- pair of neutral Sc and Br atoms in vacuum, lowest electronic state found, interaction energy divided by the bare nuclear Coulomb repulsion: scalar-relativistic r2SCAN (remark: not checked against measurements) φ(r = 0.6 Å) 0.0414, φ(r = 0.7 Å) 0.0298, φ(r = 0.8 Å) 0.0220, φ(r = 0.9 Å) 0.0162, φ(r = 1 Å) 0.0117, φ(r = 1.1 Å) 0.00842
- pair of neutral Mn and La atoms in vacuum, lowest electronic state found, interaction energy divided by the bare nuclear Coulomb repulsion: scalar-relativistic r2SCAN (remark: not checked against measurements) φ(r = 0.7 Å) 0.0221, φ(r = 0.8 Å) 0.0151, φ(r = 0.9 Å) 0.0101
- an isolated pair of neutral K and Br atoms, lowest electronic state found, the interaction energy over the bare nuclei's repulsion: scalar-relativistic r2SCAN (remark: not checked against measurements) φ(r = 1.1 Å) 0.00982, φ(r = 1.2 Å) 0.00729, φ(r = 1.3 Å) 0.00549, φ(r = 1.4 Å) 0.00419, φ(r = 1.5 Å) 0.00318, φ(r = 1.6 Å) 0.00230
- pair of neutral Br and Kr atoms in vacuum, lowest electronic state found, interaction energy divided by the bare nuclear Coulomb repulsion: scalar-relativistic r2SCAN (remark: not checked against measurements) φ(r = 0.7 Å) 0.0246, φ(r = 0.8 Å) 0.0172, φ(r = 0.9 Å) 0.0125, φ(r = 1 Å) 0.00935, φ(r = 1.1 Å) 0.00699, φ(r = 1.2 Å) 0.00519
- an isolated pair of neutral Sr and Mo atoms, lowest electronic state found, the interaction energy over the bare nuclei's repulsion: scalar-relativistic r2SCAN (remark: not checked against measurements) φ(r = 1.4 Å) 0.00214, φ(r = 1.5 Å) 0.00147, φ(r = 1.6 Å) 0.00100, φ(r = 1.8 Å) 0.000455, φ(r = 2 Å) 0.000245, φ(r = 2.2 Å) 0.000126
- pair of neutral Li and Sc atoms in vacuum, lowest electronic state found, interaction energy divided by the bare nuclear Coulomb repulsion: scalar-relativistic r2SCAN (remark: not checked against measurements) φ(r = 1.3 Å) 0.00854, φ(r = 1.4 Å) 0.00628, φ(r = 1.5 Å) 0.00469, φ(r = 1.6 Å) 0.00349, φ(r = 1.8 Å) 0.00166, φ(r = 2 Å) 0.000257
- an isolated pair of neutral Al atoms, lowest electronic state found, the interaction energy over the bare nuclei's repulsion: scalar-relativistic r2SCAN (remark: not checked against measurements) φ(r = 0.1 Å) 0.513, φ(r = 0.125 Å) 0.450, φ(r = 0.15 Å) 0.399, φ(r = 0.2 Å) 0.315, φ(r = 0.25 Å) 0.248, φ(r = 0.3 Å) 0.198
- pair of neutral K and Re atoms in vacuum, lowest electronic state found, interaction energy divided by the bare nuclear Coulomb repulsion: scalar-relativistic r2SCAN (remark: not checked against measurements; lacks spin-orbit coupling, which matters here) φ(r = 2.8 Å) -4.94e-05
- pair of neutral Xe and Bi atoms in vacuum, lowest electronic state found, interaction energy divided by the bare nuclear Coulomb repulsion: scalar-relativistic r2SCAN (remark: not checked against measurements) φ(r = 0.4 Å) 0.0585, φ(r = 0.45 Å) 0.0464, φ(r = 0.5 Å) 0.0376, φ(r = 0.6 Å) 0.0253, φ(r = 0.7 Å) 0.0173, φ(r = 0.8 Å) 0.0123
- an isolated pair of neutral Mn and Kr atoms, lowest electronic state found, the interaction energy over the bare nuclei's repulsion: scalar-relativistic r2SCAN (remark: not checked against measurements) φ(r = 3.25 Å) 3.21e-05, φ(r = 3.5 Å) 1.8e-05, φ(r = 3.75 Å) 8.56e-06
- an isolated pair of neutral As and Ir atoms, lowest electronic state found, the interaction energy over the bare nuclei's repulsion: scalar-relativistic r2SCAN (remark: not checked against measurements; lacks spin-orbit coupling, which matters here) φ(r = 1.6 Å) 0.000260, φ(r = 1.8 Å) -7.34e-05, φ(r = 2 Å) -0.000198
- an isolated pair of neutral Al and Re atoms, lowest electronic state found, the interaction energy over the bare nuclei's repulsion: scalar-relativistic r2SCAN (remark: not checked against measurements; lacks spin-orbit coupling, which matters here) φ(r = 0.9 Å) 0.0114, φ(r = 1 Å) 0.00808, φ(r = 1.1 Å) 0.00569, φ(r = 1.2 Å) 0.00399, φ(r = 1.3 Å) 0.00281, φ(r = 1.4 Å) 0.00194
- pair of neutral Mg and Nb atoms in vacuum, lowest electronic state found, interaction energy divided by the bare nuclear Coulomb repulsion: scalar-relativistic r2SCAN (remark: not checked against measurements) φ(r = 0.2 Å) 0.261, φ(r = 0.25 Å) 0.201, φ(r = 0.3 Å) 0.157, φ(r = 0.35 Å) 0.126, φ(r = 0.4 Å) 0.103, φ(r = 0.45 Å) 0.0855
- pair of neutral As and Y atoms in vacuum, lowest electronic state found, interaction energy divided by the bare nuclear Coulomb repulsion: scalar-relativistic r2SCAN (remark: not checked against measurements) φ(r = 2.2 Å) -0.000299
- an isolated pair of neutral H and Pb atoms, lowest electronic state found, the interaction energy over the bare nuclei's repulsion: scalar-relativistic r2SCAN (remark: not checked against measurements; lacks spin-orbit coupling, which matters here) φ(r = 1 Å) 0.00944, φ(r = 1.1 Å) 0.00572, φ(r = 1.2 Å) 0.00289, φ(r = 1.3 Å) 0.000761, φ(r = 1.4 Å) -0.000832, φ(r = 1.5 Å) -0.00200
- an isolated pair of neutral Xe and Hf atoms, lowest electronic state found, the interaction energy over the bare nuclei's repulsion: scalar-relativistic r2SCAN (remark: not checked against measurements; lacks spin-orbit coupling, which matters here) φ(r = 3.25 Å) 6.73e-06, φ(r = 3.5 Å) 3.82e-06
- pair of neutral As and Hg atoms in vacuum, lowest electronic state found, interaction energy divided by the bare nuclear Coulomb repulsion: scalar-relativistic r2SCAN (remark: not checked against measurements) φ(r = 1.4 Å) 0.00132, φ(r = 1.5 Å) 0.000908, φ(r = 1.6 Å) 0.000619, φ(r = 1.8 Å) 0.000276, φ(r = 2 Å) 0.000115, φ(r = 2.2 Å) 4.83e-05
- an isolated pair of neutral Rb and Sr atoms, lowest electronic state found, the interaction energy over the bare nuclei's repulsion: scalar-relativistic r2SCAN (remark: not checked against measurements) φ(r = 0.7 Å) 0.0244, φ(r = 0.8 Å) 0.0177, φ(r = 0.9 Å) 0.0132, φ(r = 1 Å) 0.0100, φ(r = 1.1 Å) 0.00768, φ(r = 1.2 Å) 0.00591
- pair of neutral Se and Zr atoms in vacuum, lowest electronic state found, interaction energy divided by the bare nuclear Coulomb repulsion: scalar-relativistic r2SCAN (remark: not checked against measurements; r2SCAN's free Zr atom has a configuration that isn't the lowest in CCSD(T)) φ(r = 1 Å) 0.00863, φ(r = 1.1 Å) 0.00625, φ(r = 1.2 Å) 0.00449, φ(r = 1.3 Å) 0.00316, φ(r = 1.4 Å) 0.00220, φ(r = 1.5 Å) 0.00145
- pair of neutral Cd and Xe atoms in vacuum, lowest electronic state found, interaction energy divided by the bare nuclear Coulomb repulsion: scalar-relativistic r2SCAN (remark: not checked against measurements) φ(r = 3.75 Å) 2.54e-06
- an isolated pair of neutral Si and In atoms, lowest electronic state found, the interaction energy over the bare nuclei's repulsion: scalar-relativistic r2SCAN (remark: not checked against measurements) φ(r = 1.2 Å) 0.00554, φ(r = 1.3 Å) 0.00399, φ(r = 1.4 Å) 0.00285, φ(r = 1.5 Å) 0.00200, φ(r = 1.6 Å) 0.00135, φ(r = 1.8 Å) 0.000477
- pair of neutral C and Ru atoms in vacuum, lowest electronic state found, interaction energy divided by the bare nuclear Coulomb repulsion: scalar-relativistic r2SCAN (remark: not checked against measurements) φ(r = 0.45 Å) 0.0872, φ(r = 0.5 Å) 0.0718, φ(r = 0.6 Å) 0.0490, φ(r = 0.7 Å) 0.0324, φ(r = 0.8 Å) 0.0203, φ(r = 0.9 Å) 0.0121
- pair of neutral S and Ge atoms in vacuum, lowest electronic state found, interaction energy divided by the bare nuclear Coulomb repulsion: scalar-relativistic r2SCAN (remark: not checked against measurements) φ(r = 1.8 Å) -0.00120
- pair of neutral B and F atoms in vacuum, lowest electronic state found, interaction energy divided by the bare nuclear Coulomb repulsion: scalar-relativistic r2SCAN (remark: not checked against measurements) φ(r = 0.05 Å) 0.723, φ(r = 0.07 Å) 0.649, φ(r = 0.1 Å) 0.558, φ(r = 0.125 Å) 0.492, φ(r = 0.15 Å) 0.435, φ(r = 0.2 Å) 0.340
- an isolated pair of neutral O and K atoms, lowest electronic state found, the interaction energy over the bare nuclei's repulsion: scalar-relativistic r2SCAN (remark: not checked against measurements) φ(r = 1.4 Å) 0.00171, φ(r = 1.5 Å) 0.000544, φ(r = 1.6 Å) -0.000444, φ(r = 1.8 Å) -0.00188
- an isolated pair of neutral P and Ar atoms, lowest electronic state found, the interaction energy over the bare nuclei's repulsion: scalar-relativistic r2SCAN (remark: not checked against measurements) φ(r = 0.45 Å) 0.105, φ(r = 0.5 Å) 0.0867, φ(r = 0.6 Å) 0.0624, φ(r = 0.7 Å) 0.0475, φ(r = 0.8 Å) 0.0372, φ(r = 0.9 Å) 0.0288
- pair of neutral Ar and Pt atoms in vacuum, lowest electronic state found, interaction energy divided by the bare nuclear Coulomb repulsion: scalar-relativistic r2SCAN (remark: not checked against measurements) φ(r = 0.7 Å) 0.0220, φ(r = 0.8 Å) 0.0150, φ(r = 0.9 Å) 0.0102
- an isolated pair of neutral Li and Se atoms, lowest electronic state found, the interaction energy over the bare nuclei's repulsion: scalar-relativistic r2SCAN (remark: not checked against measurements) φ(r = 0.35 Å) 0.144, φ(r = 0.4 Å) 0.121, φ(r = 0.45 Å) 0.101, φ(r = 0.5 Å) 0.0847, φ(r = 0.6 Å) 0.0582, φ(r = 0.7 Å) 0.0403
- pair of neutral Ar and Ga atoms in vacuum, lowest electronic state found, interaction energy divided by the bare nuclear Coulomb repulsion: scalar-relativistic r2SCAN (remark: not checked against measurements) φ(r = 1.8 Å) 0.000976, φ(r = 2 Å) 0.000542, φ(r = 2.2 Å) 0.000299, φ(r = 2.4 Å) 0.000161, φ(r = 2.6 Å) 8.14e-05, φ(r = 2.8 Å) 3.7e-05
- an isolated pair of neutral Zn atoms, lowest electronic state found, the interaction energy over the bare nuclei's repulsion: scalar-relativistic r2SCAN (remark: not checked against measurements) φ(r = 1.2 Å) 0.00363, φ(r = 1.3 Å) 0.00253, φ(r = 1.4 Å) 0.00179, φ(r = 1.5 Å) 0.00127, φ(r = 1.6 Å) 0.000894, φ(r = 1.8 Å) 0.000442
- pair of neutral Mn and Au atoms in vacuum, lowest electronic state found, interaction energy divided by the bare nuclear Coulomb repulsion: scalar-relativistic r2SCAN (remark: not checked against measurements) φ(r = 0.3 Å) 0.114, φ(r = 0.35 Å) 0.0884, φ(r = 0.4 Å) 0.0686, φ(r = 0.45 Å) 0.0542, φ(r = 0.5 Å) 0.0435, φ(r = 0.6 Å) 0.0283
- pair of neutral In and Hg atoms in vacuum, lowest electronic state found, interaction energy divided by the bare nuclear Coulomb repulsion: scalar-relativistic r2SCAN (remark: not checked against measurements) φ(r = 0.9 Å) 0.00824, φ(r = 1 Å) 0.00585, φ(r = 1.1 Å) 0.00419, φ(r = 1.2 Å) 0.00302, φ(r = 1.3 Å) 0.00214, φ(r = 1.4 Å) 0.00151